Computed values

DFT (r2SCAN) gives Cl at a vacancy trap site in Hf in P63/mmc, hexagonal (Cl coordinated by 5 Hf) a ħω_min of the three Cl normal modes (frozen host) of 19 meV, an intermediate ħω of the three localized Cl modes in a rigid host lattice of 37 meV and a highest vibrational mode energy ħω of Cl (host atoms fixed) of 40 meV. DFT (r2SCAN) gives Cl at a vacancy trap on the C sublattice of V2AlC in P63/mmc, hexagonal (Cl coordinated by 6 V) a ħω_min of the three Cl normal modes (frozen host) of 48 meV, an intermediate ħω of the three localized Cl modes in a rigid host lattice of 53 meV and a highest vibrational mode energy ħω of Cl (host atoms fixed) of 53 meV. DFT (r2SCAN) gives diffusion of interstitial chlorine in Ti2CN in I41/amd, tetragonal (at rest Cl takes a site of C and pushes that atom out, at the highest saddle for diffusion in three dimensions, Cl next to 2 N and 4 Ti and 2 C, host N displaced off the lattice sites) a lower vibrational energy ħω of Cl perpendicular to the migration path (host atoms fixed) of 57 meV and a higher vibrational energy ħω of Cl perpendicular to the migration path (host atoms fixed) of 63 meV.